DFT results

La2MnNiO6 (Fm-3m); HSE06; nearest-neighbor exchange coupling J1 (HSE06, positive = antiferromagnetic): -18.88 meV